Within r²SCAN+U, KCeCr2O8 (P-3m1) is found to have an average Bader charge of K of 0.90 e, an average Bader charge of Ce of 2.28 e, an average Bader charge of Cr of 2.22 e and an average Bader charge of O of -0.95 e. Within r²SCAN+rVV10, monoclinic Sn5CaSe6 (C2/m, monoclinic) is found to have an average Bader charge of Ca of 1.48 e, an average Bader charge of Sn of 0.93 e and an average Bader charge of Se of -1.02 e. cubic MnCrWV (F-43m, cubic) was studied in r2SCAN, where its average Bader charge of V equals 0.87 e, its average Bader charge of W equals -0.48 e, its average Bader charge of Cr equals 0.04 e and its average Bader charge of Mn equals -0.42 e. V3Cr2Mn (P4/mmm) was studied in r2SCAN, where its average Bader charge of V equals 0.52 e, its average Bader charge of Cr equals -0.43 e and its average Bader charge of Mn equals -0.69 e. Within r²SCAN+rVV10, monoclinic Sn2OF2 (C2/m, monoclinic) is found to have an average Bader charge of Sn of 1.48 e, an average Bader charge of O of -1.31 e and an average Bader charge of F of -0.82 e. tetragonal AuAgTi (P4/nmm, tetragonal) was studied in r2SCAN, where its average Bader charge of Ti equals 0.97 e, its average Bader charge of Ag equals 0.03 e and its average Bader charge of Au equals -1.01 e. hexagonal Pd6Sr2Ge3 (P-62m, hexagonal) was studied in r2SCAN, where its average Bader charge of Sr equals 1.40 e, its average Bader charge of Pd equals -0.47 e and its average Bader charge of Ge equals 0.00 e. Within r²SCAN+rVV10, monoclinic YTlK2Cl6 (P2_1/c, monoclinic) is found to have an average Bader charge of K of 0.87 e, an average Bader charge of Tl of 0.75 e, an average Bader charge of Y of 2.18 e and an average Bader charge of Cl of -0.78 e. tetragonal V4SbSe8 (I-4m2, tetragonal) was studied in r2SCAN, where its average Bader charge of V equals 1.35 e, its average Bader charge of Sb equals 0.96 e and its average Bader charge of Se equals -0.80 e. hexagonal Ta3B2S (P6_3/mmc, hexagonal) was studied in r2SCAN, where its average Bader charge of Ta equals 1.56 e, its average Bader charge of B equals -1.70 e and its average Bader charge of S equals -1.28 e. tetragonal CuPtSr2N (P4/mmm, tetragonal) was studied in r2SCAN, where its average Bader charge of Sr equals 1.40 e, its average Bader charge of Pt equals -1.46 e, its average Bader charge of Cu equals 0.25 e and its average Bader charge of N equals -1.60 e. Within r2SCAN, cubic Ga2YCa (Fm-3m, cubic) is found to have an average Bader charge of Ca of 1.29 e, an average Bader charge of Y of 1.49 e and an average Bader charge of Ga of -1.39 e. AgF (P21/m) was studied in r2SCAN, where its average Bader charge of Ag equals 0.74 e and its average Bader charge of F equals -0.74 e. Within r2SCAN, tetragonal Ga3Pt4TiLa2 (P-4m2, tetragonal) is found to have an average Bader charge of La of 1.62 e, an average Bader charge of Ti of 1.37 e, an average Bader charge of Pt of -1.42 e and an average Bader charge of Ga of 0.36 e. tetragonal In4Au4Sr (P4_2/nmc, tetragonal) was studied in r2SCAN, where its average Bader charge of Sr equals 1.52 e, its average Bader charge of Au equals -0.95 e and its average Bader charge of In equals 0.57 e. orthorhombic Ag3PtBa4 (Pmm2, orthorhombic) was studied in r2SCAN, where its average Bader charge of Ba equals 1.14 e, its average Bader charge of Pt equals -1.53 e and its average Bader charge of Ag equals -1.01 e. CaMgCd4 (C2/m) was studied in r2SCAN, where its average Bader charge of Ca equals 1.36 e, its average Bader charge of Mg equals 1.40 e and its average Bader charge of Cd equals -0.69 e. Within r2SCAN, monoclinic TcK2Cs3O6 (C2/m, monoclinic) is found to have an average Bader charge of Cs of 0.83 e, an average Bader charge of K of 0.84 e, an average Bader charge of Tc of 2.70 e and an average Bader charge of O of -1.14 e. tetragonal Ni5SiBi (P4/mmm, tetragonal) was studied in r2SCAN, where its average Bader charge of Ni equals -0.16 e, its average Bader charge of Si equals 0.58 e and its average Bader charge of Bi equals 0.23 e. Within r2SCAN, Cs2Rb3TlF6 (C2/m) is found to have an average Bader charge of Cs of 0.89 e, an average Bader charge of Rb of 0.88 e, an average Bader charge of Tl of 0.82 e and an average Bader charge of F of -0.87 e. Within r2SCAN, tetragonal AgPtIr (P4/nmm, tetragonal) is found to have an average Bader charge of Ir of 0.10 e, an average Bader charge of Pt of -0.23 e and an average Bader charge of Ag of 0.12 e. triclinic HgCs2B9Se9 (P-1, triclinic) was studied in r2SCAN, where its average Bader charge of Cs equals 0.85 e, its average Bader charge of Hg equals 0.42 e, its average Bader charge of B equals 0.50 e and its average Bader charge of Se equals -0.73 e. RaPb2BrF5 (P4/nmm) was studied in r2SCAN, where its average Bader charge of Ra equals 1.77 e, its average Bader charge of Pb equals 1.51 e, its average Bader charge of Br equals -0.73 e and its average Bader charge of F equals -0.81 e. orthorhombic AuNb3 (Cmmm, orthorhombic) was studied in r2SCAN, where its average Bader charge of Nb equals 0.27 e and its average Bader charge of Au equals -0.82 e.